First-principles data

At the ωB97M-V/SMD//B3LYP-D4 with no outer waters and a literature proton hydration energy level, the reaction [Sn(OH)4(H2O)2] + Cl⁻ + H⁺ ⇌ [SnCl(OH)3(H2O)2] + H2O in aqueous solution (remark: not checked against measurements, and ωB97M-V/SMD's mean absolute error on binding constants is 8.1 log units) shows a log10 of the equilibrium constant at 25 °C of 9.6 and a standard Gibbs energy of reaction at 25 °C of -55.0 kJ/mol. According to ωB97M-V/SMD//B3LYP-D4 with 12 explicit outer waters plus a DLPNO-CCSD(T) correction found without them, the reaction [TaO(OH)3(H2O)2] + H2PO2⁻ + H⁺ ⇌ [Ta(H2PO2)(OH)4(H2O)] + H2O in aqueous solution (ligand, in any protonation state: hypophosphite) (remark: not checked against measurements, and ωB97M-V/SMD's mean absolute error on binding constants is 1.8 log units) has a log10 of the equilibrium constant at 25 °C of 2.7. According to ωB97M-V/C-PCM//B3LYP-D4 with no outer waters, the binding of neutral C2H5NO2 to [Ti(OH)4(H2O)2] in water yielding [Ti(C2H4NO2)(OH)3(H2O)] and 2 H2O (ligand, in any protonation state: acetohydroxamate) (remark: not checked against measurements, and ωB97M-V/SMD's mean absolute error on binding constants is 8.1 log units) has a log10 of the equilibrium constant at 25 °C of 10.9. According to PBE0-D3(BJ)/SMD//B3LYP-D4 with no outer waters, [SiO2F(OH)]²⁻ + HF ⇌ [SiO2F2]²⁻ + H2O in water (remark: not checked against measurements, and ωB97M-V/SMD's mean absolute error on binding constants is 8.1 log units) has a log10 of the equilibrium constant at 25 °C of 9.2. At the r2SCAN-D4/SMD//B3LYP-D4 with no outer waters level, the aqueous equilibrium [TaO(OH)3(H2O)2] + C4H7NO4 ⇌ [Ta(C4H5NO4)(OH)3] + 3 H2O (ligand, in any protonation state: iminodiacetate) (remark: not checked against measurements, and ωB97M-V/SMD's mean absolute error on binding constants is 8.1 log units) shows a log10 of the equilibrium constant at 25 °C of 12.6. According to PBE0-D3(BJ)/SMD//B3LYP-D4 with no outer waters, the aqueous equilibrium [Hf(OH)4(H2O)2] + C2H5NO2 ⇌ [Hf(C2H5NO2)(OH)4(H2O)] + H2O (ligand, in any protonation state: glycinate) (remark: not checked against measurements, and ωB97M-V/SMD's mean absolute error on binding constants is 8.1 log units) has a log10 of the equilibrium constant at 25 °C of 4.2. At the LC-ωPBE-D3(BJ)/SMD//B3LYP-D4 with no outer waters level, the aqueous equilibrium [SiO2(C2H3O2)(OH)]²⁻ + C2H4O2 + H2O ⇌ [Si(C2H3O2)2(OH)4]²⁻ (ligand, in any protonation state: acetate) (remark: not checked against measurements, and ωB97M-V/SMD's mean absolute error on binding constants is 8.1 log units) shows a log10 of the equilibrium constant at 25 °C of 3.3. According to PBE0-D3(BJ)/SMD//B3LYP-D4 with 12 explicit outer waters, the aqueous equilibrium [MoO4]²⁻ + C2H5NO2 ⇌ [MoO3(C2H3NO2)]²⁻ + H2O (ligand, in any protonation state: acetohydroxamate) (remark: not checked against measurements, and ωB97M-V/SMD's mean absolute error on binding constants is 1.8 log units) has a log10 of the equilibrium constant at 25 °C of -3.8. At the ωB97M-V/SMD//B3LYP-D4 with no outer waters level, the reaction of [SnF(OH)3(H2O)2] with HF in water to give [SnF2(OH)2(H2O)2] and H2O (remark: not checked against measurements, and ωB97M-V/SMD's mean absolute error on binding constants is 8.1 log units) shows a log10 of the equilibrium constant at 25 °C of 6.8 and a standard Gibbs energy of reaction at 25 °C of -38.6 kJ/mol. According to LC-ωPBE-D3(BJ)/SMD//B3LYP-D4 with no outer waters and a literature proton hydration energy, the aqueous equilibrium [Hf(OH)4(H2O)2] + HSO3⁻ + H⁺ ⇌ [Hf(SO3)(OH)2(H2O)3] + H2O (ligand, in any protonation state: sulfite) (remark: not checked against measurements, and ωB97M-V/SMD's mean absolute error on binding constants is 8.1 log units) has a log10 of the equilibrium constant at 25 °C of 11.5. According to ωB97M-V/SMD//B3LYP-D4 with 12 explicit outer waters plus a DLPNO-CCSD(T) correction found without them, the reaction of [MoO2(OH)2(H2O)] with C3H6O3 in water to give [MoO2(C3H5O3)(OH)(H2O)] and H2O (ligand, in any protonation state: L-lactate) (remark: not checked against measurements, and ωB97M-V/SMD's mean absolute error on binding constants is 1.8 log units) has a log10 of the equilibrium constant at 25 °C of 7.0. At the LC-ωPBE-D3(BJ)/SMD//B3LYP-D4 with no outer waters level, the reaction of [RuOF4(H2O)] with HF in water to give [RuOF4(HF)] and H2O (remark: not checked against measurements, and ωB97M-V/SMD's mean absolute error on binding constants is 8.1 log units) shows a log10 of the equilibrium constant at 25 °C of -9.3. At the PBE0-D3(BJ)/SMD//B3LYP-D4 with 12 explicit outer waters level, the formation of [Zr(H2PO4)(OH)(H2O)6]²⁺ from [Zr(OH)2(H2O)6]²⁺ and H3PO4 in aqueous solution with release of H2O (ligand, in any protonation state: phosphate) (remark: not checked against measurements, and ωB97M-V/SMD's mean absolute error on binding constants is 1.8 log units) shows a log10 of the equilibrium constant at 25 °C of 3.5. According to ωB97M-V/SMD//B3LYP-D4 with no outer waters, the aqueous equilibrium [TiF5(OH)]²⁻ + HF ⇌ [TiF6]²⁻ + H2O (remark: not checked against measurements, and ωB97M-V/SMD's mean absolute error on binding constants is 8.1 log units) has a log10 of the equilibrium constant at 25 °C of 11.0 and a standard Gibbs energy of reaction at 25 °C of -62.8 kJ/mol. At the PBE0-D3(BJ)/SMD//B3LYP-D4 with 12 explicit outer waters level, the aqueous equilibrium [MoO3(OH)]⁻ + C3H4O4 ⇌ [MoO2(C3H2O4)(OH)(H2O)]⁻ (ligand, in any protonation state: malonate) (remark: not checked against measurements, and ωB97M-V/SMD's mean absolute error on binding constants is 1.8 log units) shows a log10 of the equilibrium constant at 25 °C of -2.4. At the PBE0-D3(BJ)/SMD//B3LYP-D4 with no outer waters level, the aqueous equilibrium [Sn(HO2)(OH)3(H2O)2] + H2O2 ⇌ [Sn(HO2)2(OH)2(H2O)2] + H2O (ligand, in any protonation state: peroxide) (remark: not checked against measurements, and ωB97M-V/SMD's mean absolute error on binding constants is 8.1 log units) shows a log10 of the equilibrium constant at 25 °C of -1.7.